With r²SCAN, we obtain for a complex of a N atom occupying an O lattice site and a Cl atom occupying an O lattice site (NO–ClO) in baddeleyite (ZrO2) (0 charge state, on two oxygen sites, the first with 3 zirconium neighbors at 2.05–2.16 Å, the second with 4 at 2.15–2.27 Å) a Bader charge of Zr (one atom 3.6 Å from the defect's centre) of 2.60 e, a Bader charge of O (one atom 3.6 Å from the defect's centre) of -1.35 e, a Bader charge of O (one atom 3.7 Å from the defect's centre, the lower in value of 2 sorts there) of -1.36 e, a Bader charge of O (one atom 3.7 Å from the defect's centre, the higher in value of 2 sorts there) of -1.30 e, a Bader charge of O (mean over 2 atoms 3.9 Å from the defect's centre, the lower in value of 2 sorts there) of -1.35 e and a Bader charge of O (one atom 3.9 Å from the defect's centre, the higher in value of 2 sorts there) of -1.30 e. Calculations on a complex of a missing O atom and an Al atom occupying a Hf lattice site (VO–AlHf) in HfZrO4 (Pc) (polar orthorhombic phase, Hf and Zr in alternate (001) planes, charge +1, on the O site with 2 Hf at 2.04 to 2.13 Å and 1 Zr at 2.17 Å, atom: Zr with 6 O at 2.01 to 2.18 Å, 2.4 Å from the defect) with r²SCAN yield a Bader charge of Zr (ground state) of 2.63 e and a change in the Bader charge of Zr (from the perfect crystal) of -0.04 e. Calculations on a Zr atom (in Cl3Zr; bonded to 3 Cl, and to 4 Si and 3 Co of the surface) of reacted ZrCl4 (split into Cl3Zr (on Co and Si) and Cl (on Co and Si)) on uncovered (111) face of CoSi2 with a terminal silicon–cobalt–silicon trilayer (0.91 nm⁻² coverage) with r2SCAN on r2SCAN+rVV10 geometries (remark: other products may be lower) yield a Bader charge of Zr (ground state) of 1.98 e, a Bader charge of Zr (with the core hole, counting its charge) of 1.58 e and an adsorbate's gain of Bader electrons with the core hole (which overstates the charge transfer) of 1.28. With r²SCAN, we obtain for a Zr atom (bonded to 6 O at 2.06 to 2.14 Å; 5.0 Å into the amorphous ZrO2 from the electrode's outer plane) in a stack of metal-insulator-metal structure with Pt(111) electrodes and an amorphous ZrO2 dielectric (remark: one small model of the interface) a Bader charge of Zr (ground state) of 2.65 e and a gain of electrons on the atom with a core hole (in the bands within about 1 eV of the Fermi level) of 0.08. With r²SCAN, we obtain for zirconium on the gallium site at the (10-10) inversion domain boundary (IDB*) in GaN (P6_3mc) (q = +1) a Bader charge of Zr (on the site nearest the fault plane) of 2.32 e, a distance from Zr to its nearest atom (on the site nearest the fault plane) of 2.046 Å, a Bader charge of Zr (far from the fault) of 2.31 e and a distance from Zr to its nearest atom (far from the fault) of 2.051 Å. Calculations on a Zr atom (in C7H12NOZr; bonded to O, N and 5 C, and to O of the surface) of the adsorbed product of the step O-Zr(C5H5)(NMe2)2* + H2O → O-Zr(C5H5)(NMe2)(OH)* + HNMe2 (earlier: ZrCp(NMe2)3 binds at O-H and loses NMe2 as HNMe2) on α-cristobalite SiO2(101) with 4.9 single silanols per nm² (coverage 0.61 per nm²) with r2SCAN on r2SCAN+rVV10 geometries (remark: the product may have lower forms) yield a Bader charge of Zr (ground state) of 2.42 e, a Bader charge of Zr (with the core hole, counting its charge) of 2.35 e and an adsorbate's gain of Bader electrons with the core hole (which overstates the charge transfer) of 0.21. Calculations on a F atom occupying an O lattice site (FO) in zircon-type ZrSiO4 (charge +1, atom: Zr with 7 O at 2.04 to 2.30 Å and 1 F at 2.31 Å, 2.3 Å from the defect) with r²SCAN yield a Bader charge of Zr (ground state) of 2.74 e and a change in the Bader charge of Zr (from the perfect crystal) of -0.01 e. With r²SCAN, we obtain for a Zr atom (bonded to 6 O at 2.00 to 2.46 Å and 1 Cl at 2.47 Å; bonded to the added Cl; 3.4 Å into the monoclinic ZrO2(010) from the electrode's outer plane) at Cl on O's site (2.1 Å into the monoclinic ZrO2(010) from the electrode's outer plane) in a stack of stack of ZrO2 (monoclinic, (010) orientation) between TiN(001) electrodes with its oxygen content raised by 5.5 atoms/nm² (remark: one small model of the interface) a Bader charge of Zr (ground state) of 2.63 e and a gain of electrons on the atom with a core hole (in the bands within about 1 eV of the Fermi level) of 0.55.